Simulation summary

* AlCuLa3 (space group C2/m): DFT-r2SCAN formation enthalpy -0.2 eV atom⁻¹
* NiRh3As2 (space group Ibam): DFT-r2SCAN As 4p orbital occupancy per atom 3.4, As 4p-band center vs. EF (occupied states) -5.24 eV
* AsHfOs (space group P-62m): DFT-r2SCAN density of states at the Fermi energy including spin-orbit interaction 0.54 per eV per atom
* LaMgRhGe2 (space group I-4m2): DFT-r2SCAN elastic modulus c11 158 GPa, elastic modulus c12 71.1 GPa, elastic modulus c13 66.8 GPa, elastic modulus c33 171 GPa, elastic modulus c44 67.3 GPa, elastic modulus c66 57.6 GPa
* Al2Ir2Y (space group P4/nmm): DFT-r2SCAN bulk resistivity times mean free path along the axis where the product is largest 22.2 ×10⁻¹⁶ Ω m²
* Cu2MnZr8(PO4)12 (space group P-1): DFT-HSE06 computed VBM–CBM gap 3.9 eV
* CaCu2F6 (space group C2/m): r2SCAN+U maximum integrated spin magnetization within an atomic sphere 0.80 μB
* NdP2S7Tl (space group P2_1/c): r2SCAN+rVV10 elastic modulus c44 14.9 GPa, elastic modulus c55 15.9 GPa, elastic modulus c66 9.1 GPa, elastic modulus c15 -0.6 GPa, elastic modulus c25 1.6 GPa, elastic modulus c35 -0.6 GPa
* GaMgRu2Sc4 (space group R-3m): DFT-r2SCAN Vzz at the Mg nucleus -0.28 ×10²¹ V/m², EFG asymmetry parameter η at the Mg site 0.00, magnitude of the Mg quadrupole coupling constant 1.35 MHz, highest ν_NQR(Mg) 0.404 MHz, Vzz at the Ru nucleus -1.41 ×10²¹ V/m², EFG asymmetry parameter η at the Ru site 0.00
* As4Ca2Pd3Zn (space group P-4m2): DFT-r2SCAN imaginary part of the interband dielectric function at 3 eV 9.4, imaginary part of the interband dielectric function at 5 eV 8.0
* Au2SrTe2 (space group P-3m1): r2SCAN+rVV10 reflectivity at 450 nm 39 %, reflectivity at 550 nm 35 %, reflectivity at 633 nm 34 %, reflectivity at 650 nm 34 %
* CuNi (space group P-3m1): r2SCAN + spin-orbit coupling orbital moment μL of Ni for spins parallel to the c axis 0.045 μB, Ni orbital magnetic moment (spin quantization axis along a) 0.049 μB